Within DFT-PBE, tetragonal FeHfPdSi2 in #119 is found to have a density of 8.991 g/cm³, a mean distance to the nearest neighbour of 2.445 Å, a lattice constant a of 3.845 Å, a lattice constant c of 9.918 Å and a mean distance from the Hf site to its 16 nearest neighbours of 3.044 Å.
cubic hafnium oxide in #225 was studied in DFT-r2SCAN, where its density equals 10.96 g/cm³. Experiment gives it a density of 10.43 g/cm³ (cubic).
Within DFT-PBEsol, trigonal ordered In0.5Ga0.5Sb in #156 is found to have a density of 5.627 g/cm³, a mean distance to the nearest neighbour of 2.698 Å, a lattice constant a of 4.452 Å, a lattice constant c of 7.359 Å and a mean distance from the Ga site to its 4 nearest neighbours of 2.690 Å.
GeHf3O8 in C2 was studied in DFT-PBE, where its density equals 3.624 g/cm³, its mean distance to the nearest neighbour equals 1.865 Å, its lattice constant a equals 8.769 Å, its lattice constant b equals 8.769 Å, its lattice constant c equals 8.774 Å and its β of the conventional cell equals 90.01 °.
hexagonal CrFeP2Pd2 in #189 was studied in DFT-PBE, where its density equals 7.674 g/cm³, its mean distance to the nearest neighbour equals 2.392 Å, its lattice constant a equals 6.322 Å, its lattice constant c equals 7.177 Å and its mean distance from the Pd site to its 12 nearest neighbours equals 2.706 Å.
Ge3SnI8 in P3m1 was studied in rev-vdW-DF2, where its density equals 5.074 g/cm³, its mean distance to the nearest neighbour equals 3.066 Å, its lattice constant a equals 4.290 Å, its lattice constant c equals 27.75 Å and its mean distance from the Ge site to its 6 nearest neighbours equals 3.029 Å.
Cs2AuAsF6 in Fm-3m was studied in DFT-PBEsol, where its density equals 5.854 g/cm³, its mean distance to the nearest neighbour equals 2.320 Å, its lattice constant a equals 9.043 Å and its mean distance from the F site to its 2 nearest neighbours equals 2.261 Å.
orthorhombic ordered Hf0.75Zr0.25O2 in #21 was studied in DFT-r2SCAN, where its density equals 7.481 g/cm³, its mean distance to the nearest neighbour equals 2.053 Å, its lattice constant a equals 5.640 Å, its lattice constant b equals 10.53 Å, its lattice constant c equals 5.640 Å and its mean distance from the Zr site to its 6 nearest neighbours equals 2.097 Å.
Within rev-vdW-DF2, orthorhombic boron phosphide in #42 is found to have a density of 2.118 g/cm³, a mean distance to the nearest neighbour of 1.852 Å, a lattice constant a of 3.214 Å, a lattice constant c of 5.552 Å and a mean distance from the P site to its 3 nearest neighbours of 1.853 Å. Experimentally, BP (sphalerite, F-43m) has a density of 2.9 g/cm³ (low-temperature form).
Within DFT-PBE, trigonal F6FeLiNa2 in #164 is found to have a density of 2.766 g/cm³, a mean distance to the nearest neighbour of 2.052 Å, a lattice constant a of 5.560 Å, a lattice constant c of 4.996 Å and a mean distance from the Na site to its 12 nearest neighbours of 2.857 Å.
orthorhombic AlAs4B3 in #25 was studied in r²SCAN+D3(BJ), where its density equals 3.693 g/cm³, its mean distance to the nearest neighbour equals 2.003 Å, its lattice constant a equals 3.505 Å, its lattice constant b equals 7.395 Å, its lattice constant c equals 6.230 Å and its mean distance from the As site to its first shell of neighbours equals 2.006 Å.
trigonal ordered Ge0.5Si0.5C in #156 was studied in DFT-PBEsol, where its density equals 4.664 g/cm³, its mean distance to the nearest neighbour equals 1.909 Å, its lattice constant a equals 3.147 Å, its lattice constant c equals 5.179 Å and its mean distance from the Ge site to its 4 nearest neighbours equals 1.957 Å.
rhombohedral AlInO4Zn in #160 was studied in DFT-PBEsol, where its density equals 5.750 g/cm³, its mean distance to the nearest neighbour equals 1.946 Å, its lattice constant a equals 3.254 Å, its lattice constant c equals 25.62 Å and its mean distance from the Al site to its 5 nearest neighbours equals 1.881 Å.
sulvanite copper niobium sulfide in #215 (-1% [001] uniaxial strain) was studied in DFT-PBEsol, where its density equals 4.292 g/cm³, its mean distance to the nearest neighbour equals 2.316 Å, its shortest distance from S to its first shell of neighbours equals 2.306 Å, its longest distance from S to its first shell of neighbours equals 2.335 Å and its mean transverse strain equals 0.129 %.
Within PBE+D3(BJ), monoclinic PtSe4Sn in #10 is found to have a density of 7.751 g/cm³, a mean distance to the nearest neighbour of 2.567 Å, a lattice constant a of 5.358 Å, a lattice constant b of 3.822 Å, a lattice constant c of 6.589 Å and a β of the conventional cell of 90.95 °.
Within DFT-PBEsol, monoclinic tin dioxide in #15 is found to have a density of 5.191 g/cm³, a mean distance to the nearest neighbour of 1.973 Å, a lattice constant a of 9.759 Å, a lattice constant b of 5.526 Å, a lattice constant c of 7.296 Å and a β of the conventional cell of 101.4 °. Experimentally, SnO2 (tetragonal, P42/mnm) has a density of 6950 kg/m³ (293 K).
Within DFT-PBEsol, rhombohedral bismuth ferrite in #160 is found to have a density of 8.909 g/cm³, a mean distance to the nearest neighbour of 1.986 Å, a lattice constant a of 5.423 Å, a lattice constant c of 6.868 Å and a shortest distance from Bi to another atom of 2.271 Å. As measured, BiFeO3 (R3c) has a density of 8.4 g/cm³.
monoclinic ordered NiAs0.5Sb0.5 in #8 was studied in DFT-PBEsol, where its density equals 8.494 g/cm³, its mean distance to the nearest neighbour equals 2.403 Å, its lattice constant a equals 6.468 Å, its lattice constant b equals 11.26 Å, its lattice constant c equals 5.060 Å and its β of the conventional cell equals 90.69 °.
cubic ordered Cs0.5Li0.5TaO3 in #225 was studied in DFT-PBEsol, where its density equals 7.652 g/cm³, its mean distance to the nearest neighbour equals 2.175 Å, its lattice constant a equals 8.035 Å and its mean distance from the Cs site to its 12 nearest neighbours equals 2.841 Å.
Within DFT-PBE, tetragonal Si3Zr in #139 is found to have a density of 4.542 g/cm³, a mean distance to the nearest neighbour of 2.691 Å, a lattice constant a of 3.805 Å, a lattice constant c of 8.861 Å and a mean distance from the Si site to its 12 nearest neighbours of 2.844 Å.
Within DFT-PBE, monoclinic ordered HfSi0.75Ge0.25 in #10 is found to have a density of 9.993 g/cm³, a mean distance to the nearest neighbour of 2.715 Å, a lattice constant a of 4.887 Å, a lattice constant b of 3.916 Å, a lattice constant c of 7.562 Å and a β of the conventional cell of 90.27 °.
Within DFT (LDA), hexagonal CdFMgP in #187 is found to have a density of 3.954 g/cm³, a mean distance to the nearest neighbour of 2.361 Å, a lattice constant a of 4.379 Å, a lattice constant c of 4.722 Å and a mean distance from the Mg site to its 5 nearest neighbours of 2.461 Å.
Within DFT-PBE, Co2Si5 in P4/mmm is found to have a density of 4.584 g/cm³, a mean distance to the nearest neighbour of 2.358 Å, a lattice constant a of 2.693 Å, a lattice constant c of 25.80 Å and a mean distance from the Co site to its first shell of neighbours of 2.440 Å.
trigonal ordered TiSe1.5Te0.5 in #164 was studied in PBE+D3(BJ), where its density equals 5.914 g/cm³, its mean distance to the nearest neighbour equals 2.594 Å, its lattice constant a equals 3.528 Å, its lattice constant c equals 23.98 Å and its mean distance from the Ti site to its 6 nearest neighbours equals 2.595 Å.
tetragonal Co2NiPt in #139 was studied in DFT-PBE, where its density equals 12.61 g/cm³, its mean distance to the nearest neighbour equals 2.567 Å, its lattice constant a equals 3.630 Å and its mean distance from the Pt site to its 12 nearest neighbours equals 2.587 Å.
WC-type MoN in P-6m2 was studied in DFT-PBE, where its density equals 8.954 g/cm³, its mean distance to the nearest neighbour equals 2.188 Å, its lattice constant a equals 2.873 Å, its lattice constant c equals 2.852 Å and its mean distance from the Mo site to its 6 nearest neighbours equals 2.188 Å. In the lab, MoN (P-6m2) shows a = 2.86, c = 2.8 Å (Bh (WC type)). In the lab, MoN (hexagonal) shows a density of 9.2 g/cm³ (298 K).
Within DFT-PBEsol, tetragonal AlLa2MnS6 in #123 is found to have a density of 4.723 g/cm³, a mean distance to the nearest neighbour of 2.472 Å, a lattice constant a of 4.608 Å, a lattice constant c of 9.141 Å and a mean distance from the S site to its 2 nearest neighbours of 2.298 Å.
Within DFT-PBEsol, monoclinic As2O7Sn2 in #14 is found to have a density of 4.511 g/cm³, a mean distance to the nearest neighbour of 1.774 Å, a lattice constant a of 5.364 Å, a lattice constant b of 10.10 Å, a lattice constant c of 7.454 Å and a β of the conventional cell of 114.5 °.
Within DFT-PBE, cubic Al2CoTi in #225 is found to have a density of 4.795 g/cm³, a mean distance to the nearest neighbour of 2.625 Å, a lattice constant a of 6.061 Å and a mean distance from the Co site to its 8 nearest neighbours of 2.625 Å.
Within DFT-r2SCAN, monoclinic C5Ge3Pb8 in #6 (under an applied pressure of 10 GPa) is found to have a density of 10.54 g/cm³, a mean distance to the nearest neighbour of 2.162 Å and a mean distance from the Pb site to its first shell of neighbours of 2.333 Å.
SrSnSe2 in Fd-3m was studied in DFT-PBE, where its density equals 5.040 g/cm³, its mean distance to the nearest neighbour equals 3.097 Å and its lattice constant a equals 12.43 Å.
FeO2 in Fd-3m was studied in DFT-PBE, where its density equals 4.582 g/cm³, its mean distance to the nearest neighbour equals 1.895 Å, its lattice constant a equals 7.986 Å and its mean distance from the Fe site to its 6 nearest neighbours equals 1.895 Å.